First-principles data

1. Al replacing Zn near the interface of an amorphous Al2O3 layer on amorphous InGaZn4O7, layer: amorphous InGaZn4O7, distance from interface 2: 1.5 Å, bonded atoms: 4 O: HISS (remark: one site in one model; shallow levels aren't counted) most stable charge state over the full E_F range of the a-InGaZn4O7 bandgap 1 e
2. regular Zn atom (as a self-trapping site) near the interface of amorphous HfO2 on amorphous InGaZn4O7, layer: amorphous InGaZn4O7, distance from interface 2: 4.4 Å, bonded atoms: 4 O: r2SCAN meta-GGA (remark: one site in one model; shallow levels aren't counted) most stable charge state over the full E_F range of the a-InGaZn4O7 bandgap 0.00 e